Q: What does rVV10 give for ZrNbSe2Te2 (C2/m)?
A: The calculated band gap is 0.0 eV.

Task: estimate the mBEEF result for HgSnTe4Tl2(100) surface (I-42m, #121) (4.2 Å thick) (remark: doubtful: it includes the strain energy of another functional's geometry).
Answer: γ_surf 0.1 J/m2

Task: estimate the r²SCAN result for a two-dimensional crystal of MoSe8TiZr2 (C2/m, #12) (N = 2 layers).
Answer: mean density of states in a window of roughly ±0.2 eV centred on EF 0.496 states/eV per atom

Task: estimate the rVV10 result for OSSb2Se (C2/m, #12).
Answer: calculated band gap 1.0 eV

Q: What does r²SCAN give for La2NiSn4(110) surface (Amm2, #38) (8.0 Å thick)?
A: The vacuum work function is 3.6 eV.

Q: What does MS-PBEl give for CNbTa (P3m1, #156) (remark: doubtful: it includes the strain energy of another functional's geometry)?
A: The heat of formation is -0.6 eV atom⁻¹.

Q: What does GGA-PBEsol give for Sn at the Si position (site 5 of 5) in Co2HfNiSi5 (P3m1, #156) (1/20 substitution)?
A: The ΔE_sub is 1.1 eV.

Task: estimate the BEEF-vdW result for a neutral As-on-Se antisite in AsSc2Se (P4/mmm, #123) (32-site supercell).
Answer: mean density of states in a window of roughly ±0.4 eV centred on EF 0.402 states/eV per atom

Task: estimate the GGA-PBEsol result for a slab model of the (001) surface of GaNiO3 (approximately 9 Å in thickness, {0001}-oriented in the parent hexagonal frame, scandium in place of the outermost gallium).
Answer: total magnetic moment per atom 0.2 μB per atom

Task: estimate the GGA-PBEsol result for Mo2Ta2W3 (R-3m, #166).
Answer: heat of formation -0.1 eV atom⁻¹

Task: estimate the GGA-PBEsol result for a neutral C vacancy (site 1 of 5) in Zr2Ta4C5Si (Pm) (24-atom cell).
Answer: mean density of states in a window of roughly ±0.4 eV centred on EF 0.377 states/eV per atom

Task: estimate the r2SCAN+SOC result for Hf2PtGe2 (C2/m).
Answer: mean density of states in a window of roughly ±0.2 eV centred on EF 0.357 states/eV per atom

Task: estimate the HSE result for MoPd2(100) surface (Cmcm, #63) (8.2 Å thick).
Answer: vacuum work function 5.0 eV

Q: What does HSE give for the (001) surface of Ti2IrRh (Cmcm) (8.5 Å film)?
A: The calculated band gap is 0.0 eV.

Task: estimate the PBEsol+DMFT result for Zr2VC (P63/mmc).
Answer: maximum long-time d-shell magnetic moment in the paramagnetic phase 2.105 μB and max. instantaneous d moment 2.756 μB

Q: What does GGA-PBEsol give for FrLiPo(100) surface (P4/nmm, #129) (15.4 Å thick)?
A: The electron affinity is 2.5 eV.